Simulation summary

ordered Mg0.25Cd0.5Zn0.25Se in Pm
functional: HSEsol
calculated widest gap near the Fermi level: 1.972 eV
calculated gap between filled and empty levels: 1.972 eV

Sc2IrBiO8 in Cmmm, neutral Bi_Sc defect, 24-atom cell, from the pure elements
functional: r²SCAN+D3(BJ)
remark: not the ground state; doubtful: it includes the strain energy of another functional's geometry
defect formation energy: 7.19 eV

K2PbMo2O8 in R-3m
functional: HSE06 hybrid DFT
volume: 17.1 Å³/atom

K4CdBr6 in R-3c, neutral V_Br defect, 44-atom cell
functional: r²SCAN+D3(BJ)-ATM
net spin moment of the cell: 1 μB
largest spin moment on one atom: 0.322 μB

La2Pt6Zn in P-3m1
functional: r2SCAN meta-GGA
density of states within about 0.2 eV of the Fermi level: 0.312 states/eV per atom

Ca2MgWO6 in P21/c, (010) surface, 11.1 Å film
functional: HISS+SOC
calculated smallest direct gap: 4.303 eV

(001) AuAg surface in Pmma, 15.0 Å film
functional: vdW-DF-cx
work function: 4.92 eV

(10-10) Ti6In2N surface in P-3m1, 15.3 Å film
functional: HSE12s
remark: doubtful: it includes the strain energy of another functional's geometry
surface energy: 1.74 J/m2

VSn2S4Se2 in C2/m, 2D form, 2 layers
functional: PBEsol+DMFT
remark: doubtful: the cells may differ in a second way, such as a distortion that only some of them made, so their differences needn't come from the stated change
calculated band gap: 0.00 eV

Ba2AuO2Cl in R-3m, neutral V_Ba defect, 42-atom cell
functional: r²SCAN+D3(BJ)
net spin moment of the cell: 2 μB
largest spin moment on one atom: 0.254 μB

In3AlAs4 in Fmm2
functional: DFT (PBEsol)
volume: 26.7 Å³/atom

(10-10) SrAu2AgZn2 surface in P-3m1, 3.9 Å film
functional: optB88-vdW
surface energy: 1.18 J/m2

NiPt in C2/m
functional: HISS
net moment: 0.74 μB/atom
expt.: NiPt (disordered, Fm-3m): saturation moment per atom = 0.25 μB (disordered, vibrating sample magnetometer)

PdNiSn4 in P21/c, (010) surface, 13.9 Å film
functional: HSE03
calculated band gap: 0.00 eV

(11-20) Cu6InSn surface in P-6m2, 5.4 Å film
functional: DFT (PBEsol)
surface energy: 1.12 J/m2

ordered Ga0.75Al0.25P in C2221, In_Ga defect (site 1 of 2), 1 in 12
functional: PET-OMAD-S (machine-learned potential)
substitution energy: 0.50 eV

Cd4ZnTe5 in Cm
functional: GW (G0W0@r²SCAN)
calculated widest gap near the Fermi level: 1.552 eV
calculated gap between filled and empty levels: 1.552 eV
expt.: Cd0.8Zn0.2Te (alloy, F-43m): optical gap = 1.57 eV (300 K, transmission cut-on energy, optical transmission)

CaPtAuAl2 in P4/nmm
functional: DFT (PBEsol)
volume: 19.2 Å³/atom

Cs2NaFeCl6 double perovskite in Fm-3m
functional: HISS
net moment: 0.50 μB/atom

Sn3GeSSe7 in P3m1, Sb substituting for Se (site 7 of 7), 1 in 28
functional: r²SCAN+D3(BJ)
remark: doubtful
substitution energy: 2.05 eV

(0001) MnNi3 surface in P63/mmc, 8.1 Å film
functional: HSE06 hybrid DFT
remark: doubtful: it includes the strain energy of another functional's geometry
surface energy: 1.54 J/m2

Sc2HfNiCu2Al3 in Amm2, (010) surface, 6.0 Å film
functional: mBEEF
density of states within about 0.2 eV of the Fermi level: 0.920 states/eV per atom

Co2P2O7 in P21/c, (010) surface, 4.8 Å film
functional: HISS
remark: not the ground state
ionization energy: 8.73 eV

LaAg3Al2 in P6/mmm
functional: mBEEF
density of states within about 0.4 eV of the Fermi level: 0.524 states/eV per atom

TiGeO4 in I-4m2, (100) surface, 3.7 Å film
functional: r²SCAN+SOC
remark: doubtful: it includes the strain energy of another functional's geometry
surface energy: 0.75 J/m2

(10-10) IrCo5 surface in P-62m, 7.5 Å film
functional: DFT (PBEsol)
density of states within about 0.2 eV of the Fermi level: 1.130 states/eV per atom
spin polarisation near the Fermi level: -49.80 %
largest spin moment on one atom: 1.952 μB

Cr3Si in Pm-3n, Mg substituting for Si, 1 in 8
functional: OFR2
substitution energy: 3.56 eV

(010) SrTeO4 surface in P2/c, 12.1 Å film
functional: PBEsol+D3
electron affinity: 3.45 eV

Y5ZrSb6 in C2/m
functional: v2-sregTM
density of states within about 0.4 eV of the Fermi level: 0.296 states/eV per atom

NbPt12Zn3 in P4/mmm, Ag substituting for Pt (site 1 of 5), 1 in 24
functional: DFT (PBEsol)
substitution energy: 1.30 eV

KCuHfS3 in Cmcm, neutral V_Cu defect, 36-atom cell, from the pure elements
functional: AM05
remark: doubtful: it includes the strain energy of another functional's geometry
defect formation energy: 1.15 eV

NaHF2 in Pnnm, (001) surface, 6.9 Å film
functional: HSE06 hybrid DFT
calculated smallest direct gap: 8.680 eV